Calculated properties

PBEsol ΔSCF on r2SCAN geometries predicts that the O vacancy (V_O) in cubic scandium oxide (charge +2, atom: Sc with 5 O at 1.96 to 2.09 Å, 2.3 Å from the defect) (remark: such values missed their lab check, which had only other elements) has a core-level Sc 2p binding-energy shift (relative to the same site in the perfect crystal) of 0.39 eV and a core-level Sc 2p binding-energy shift (relative to the mean over Sc's sites in the perfect crystal) of 0.46 eV.